Simulation summary

Within DFT (r2SCAN), defect chalcopyrite zinc indium selenide (biaxial ε<sub>∥</sub> = +0.75%, (001) plane) is found to have an E<sub>strain</sub> of 0.488 meV/atom and an average in-plane stress (tensile positive) of 0.376 GPa.
A two-dimensional structure of germanium selenide (GeSe) (biaxially strained in plane by -1.5%) was studied in DFT-PBEsol, where its E<sub>strain</sub> equals 4.850 meV/atom and its average in-plane stress (tensile positive) equals -1.235 N/m.
Within PET-OMat-S (machine-learned potential), Mn3TeO6 (R-3) (-2.25% biaxial strain in the (11-20) plane) (remark: not the ground state) is found to have an E<sub>strain</sub> of 7.851 meV/atom and an average in-plane stress (tensile positive) of -4.475 GPa.
Na3Li2F5 (R-3m) (+3% uniaxial strain along [0001]) was studied in DFT-PBEsol, where its E<sub>strain</sub> equals 2.490 meV/atom and its longitudinal stress in uniaxial tension (+) or compression (−) equals 2.922 GPa.
Within MACE-MPA-0 (machine-learned potential), α-Ga2O3 (R-3c) (+2.4% uniaxial strain along [0001]) is found to have an E<sub>strain</sub> of 4.415 meV/atom and a longitudinal stress in uniaxial tension (+) or compression (−) of 5.960 GPa.
Within PET-OMat-S (machine-learned potential), zinc-blende InAs (F-43m) (+4.5% shear strain between [001] and [110]) is found to have an E<sub>strain</sub> of 6.448 meV/atom and a τ<sub>shear</sub> of 1.544 GPa.
Zn<sub>2</sub>SSe (P3m1, No. 156) (biaxial ε<sub>∥</sub> = +2%, (0001) plane) was studied in DFT-PBE, where its E<sub>strain</sub> equals 6.240 meV/atom and its average in-plane stress (tensile positive) equals 2.458 GPa.
Na<sub>2</sub>Be<sub>2</sub>O<sub>3</sub> (P2<sub>1</sub>/c, No. 14) (sheared by +2.25% between the [001] and [010] axes) was studied in DFT (r2SCAN), where its E<sub>strain</sub> equals 1.253 meV/atom and its τ<sub>shear</sub> equals 2.000 GPa.